We ran DFT (r2SCAN) on monoclinic Tl2ThTe3 (thallium thorium telluride) in C2/m and found that its theoretical density is 7.45 g/cm^3, its energy above the lowest-energy combination of other phases is -39 meV per atom and its atomisation energy per atom is 3.78 eV per atom. We ran DFT (r2SCAN) on trigonal SnB2O3F2 in P31m and found that its theoretical density is 4.46 g/cm^3, its energy above the lowest-energy combination of other phases is -22 meV per atom and its atomisation energy per atom is 5.76 eV per atom. When orthorhombic ScInTe3 (scandium indium telluride) in Cmc2_1 is calculated with r²SCAN+rVV10, the theoretical density is 5.46 g/cm^3, the energy above the lowest-energy combination of other phases is 18 meV per atom and the atomisation energy per atom is 3.79 eV per atom. We ran DFT (r2SCAN) on Pd42B18S in P3 (no spin) and found that its theoretical density is 9.77 g/cm^3, its atomisation energy per atom is 4.93 eV per atom and its density of states at the Fermi energy is 0.302 per eV per atom. We ran DFT (r2SCAN) on monoclinic BaBi2O4 (barium bismuth oxide) in C2/m and found that its theoretical density is 6.82 g/cm^3, its energy above the lowest-energy combination of other phases is -29 meV per atom and its atomisation energy per atom is 4.40 eV per atom. We ran DFT (r2SCAN) on cubic Hf-Mo-In compound Hf2MoIn in Fm-3m and found that its theoretical density is 11.97 g/cm^3, its energy above the lowest-energy combination of other phases is 119 meV per atom and its density of states at the Fermi energy is 0.52 per eV per atom. When Cd2Si(P2O7)2 in C2/c is calculated with DFT (r2SCAN), the theoretical density is 3.65 g/cm^3, the energy above the lowest-energy combination of other phases is 4 meV per atom and the atomisation energy per atom is 5.17 eV per atom. We ran DFT (r2SCAN) on hexagonal Ta-Cu compound TaCu2 in P6/mmm and found that its theoretical density is 12.65 g/cm^3, its energy above the lowest-energy combination of other phases is 30 meV per atom, its atomisation energy per atom is 5.22 eV per atom and its density of states at the Fermi energy is 0.30 per eV per atom. We ran DFT (r2SCAN) on cubic Ru16AgSi15 (ruthenium silver silicide) in Fm-3m and found that its theoretical density is 8.89 g/cm^3, its energy above the lowest-energy combination of other phases is 46 meV per atom, its atomisation energy per atom is 6.00 eV per atom and its density of states at the Fermi energy is 0.19 per eV per atom. We ran DFT (r2SCAN) on rhombohedral Ca-Pt compound Ca3Pt2 in R-3 and found that its theoretical density is 6.78 g/cm^3, its energy above the lowest-energy combination of other phases is -17 meV per atom, its atomisation energy per atom is 4.43 eV per atom and its density of states at the Fermi energy is 0.38 per eV per atom. When orthorhombic Zr4ON3 in Cmmm is calculated with DFT (r2SCAN), the theoretical density is 7.26 g/cm^3, the energy above the lowest-energy combination of other phases is 77 meV per atom, the atomisation energy per atom is 7.10 eV per atom and the density of states at the Fermi energy is 0.33 per eV per atom. When Ti4MnRu3 in P4/mmm is calculated with DFT (r2SCAN), the theoretical density is 7.93 g/cm^3, the energy above the lowest-energy combination of other phases is 4 meV per atom, the atomisation energy per atom is 5.76 eV per atom and the density of states at the Fermi energy is 0.32 per eV per atom. We ran DFT (r2SCAN) on orthorhombic Sc4PS2 in Cmcm and found that its theoretical density is 3.49 g/cm^3, its energy above the lowest-energy combination of other phases is 43 meV per atom, its atomisation energy per atom is 5.32 eV per atom and its density of states at the Fermi energy is 0.62 per eV per atom. We ran DFT (r2SCAN) on orthorhombic V3SiN in Cmcm and found that its theoretical density is 5.76 g/cm^3, its energy above the lowest-energy combination of other phases is 31 meV per atom, its atomisation energy per atom is 5.60 eV per atom and its density of states at the Fermi energy is 0.54 per eV per atom. We ran DFT (r2SCAN) on xifengite (Fe5Si3) and found that its theoretical density is 6.61 g/cm^3, its energy above the lowest-energy combination of other phases is 6 meV per atom, its atomisation energy per atom is 4.91 eV per atom and its density of states at the Fermi energy is 0.55 per eV per atom. When it is measured, the density is 6.474 g/cm³ (X-ray). We ran HSEsol on orthorhombic BaMg7Cd24Te32 (barium magnesium cadmium telluride) in Fmm2 and found that its theoretical density is 5.36 g/cm^3 and its energy above the lowest-energy combination of other phases is 23 meV per atom. We ran r²SCAN+rVV10 on tetragonal SrNi2Sb2 (strontium nickel antimonide) in I4/mmm and found that its theoretical density is 7.11 g/cm^3, its energy above the lowest-energy combination of other phases is 13 meV per atom, its atomisation energy per atom is 4.04 eV per atom and its density of states at the Fermi energy is 0.46 per eV per atom. When monoclinic BaBiSb (barium bismuth antimonide) in P2_1/m is calculated with r²SCAN+rVV10, the theoretical density is 7.14 g/cm^3, the energy above the lowest-energy combination of other phases is -5 meV per atom, the atomisation energy per atom is 3.39 eV per atom and the density of states at the Fermi energy is 0.12 per eV per atom. When orthorhombic TaMoTe4 (tantalum molybdenum telluride) in Pmn2_1 is calculated with r²SCAN+rVV10, the theoretical density is 8.36 g/cm^3, the energy above the lowest-energy combination of other phases is 6 meV per atom, the atomisation energy per atom is 4.42 eV per atom and the density of states at the Fermi energy is 0.38 per eV per atom. We ran r²SCAN+rVV10 on GaSiTe in R-3m and found that its theoretical density is 4.69 g/cm^3, its energy above the lowest-energy combination of other phases is 25 meV per atom and its atomisation energy per atom is 3.70 eV per atom. When cubic Co21Ge2B6 in Fm-3m is calculated with DFT (r2SCAN), the theoretical density is 8.59 g/cm^3, the energy above the lowest-energy combination of other phases is 27 meV per atom, the atomisation energy per atom is 5.08 eV per atom and the density of states at the Fermi energy is 0.78 per eV per atom. We ran DFT (r2SCAN) on hexagonal ordered MnSb0.25As0.75 in P-6m2 and found that its theoretical density is 6.36 g/cm^3, its energy above the lowest-energy combination of other phases is 27 meV per atom, its atomisation energy per atom is 3.37 eV per atom and its density of states at the Fermi energy is 0.42 per eV per atom. When orthorhombic Sr8PbY3Cu8Nb4O32 in Immm is calculated with DFT (r2SCAN), the theoretical density is 6.15 g/cm^3, the energy above the lowest-energy combination of other phases is 32 meV per atom, the atomisation energy per atom is 5.65 eV per atom and the density of states at the Fermi energy is 0.11 per eV per atom. When BaPr2PdO5 in P4/mbm is calculated with DFT (r2SCAN), the theoretical density is 7.28 g/cm^3 and the energy above the lowest-energy combination of other phases is -36 meV per atom. When Al2SeS in P3m1 is calculated with rev-vdW-DF2, the theoretical density is 2.62 g/cm^3 and the energy above the lowest-energy combination of other phases is 276 meV per atom. We ran r²SCAN+rVV10 on Ag8Hg3Sn4NbSe16 in P1 and found that its theoretical density is 6.30 g/cm^3, its energy above the lowest-energy combination of other phases is 88 meV per atom and its atomisation energy per atom is 3.12 eV per atom. We ran DFT (r2SCAN) on orthorhombic Al6Zr24N13 (aluminum zirconium nitride) in Amm2 (no spin) and found that its theoretical density is 6.23 g/cm^3, its atomisation energy per atom is 6.41 eV per atom and its density of states at the Fermi energy is 0.385 per eV per atom. We ran DFT (PBEsol) on orthorhombic Ca4Zn3Si (calcium zinc silicide) in Pmm2 and found that its theoretical density is 3.20 g/cm^3, its energy above the lowest-energy combination of other phases is 42 meV per atom and its density of states at the Fermi energy is 0.64 per eV per atom. We ran DFT (r2SCAN) on tetragonal KMgAs (potassium magnesium arsenide) in P4/nmm and found that its theoretical density is 2.85 g/cm^3 and its energy above the lowest-energy combination of other phases is -122 meV per atom. When tetragonal Sc-Rh-Cu compound Sc3Rh4Cu in P4/mmm is calculated with DFT (r2SCAN), the theoretical density is 8.20 g/cm^3, the energy above the lowest-energy combination of other phases is 30 meV per atom, the atomisation energy per atom is 5.53 eV per atom and the density of states at the Fermi energy is 0.42 per eV per atom. We ran DFT (r2SCAN) on cubic Lu-Cu compound Lu6Cu23 in Fm-3m and found that its theoretical density is 9.90 g/cm^3, its energy above the lowest-energy combination of other phases is 24 meV per atom, its atomisation energy per atom is 4.17 eV per atom and its density of states at the Fermi energy is 0.53 per eV per atom. We ran DFT (r2SCAN) on orthorhombic Hf-Au compound HfAu4 in Pnma and found that its theoretical density is 17.99 g/cm^3, its energy above the lowest-energy combination of other phases is -29 meV per atom, its atomisation energy per atom is 4.44 eV per atom and its density of states at the Fermi energy is 0.31 per eV per atom.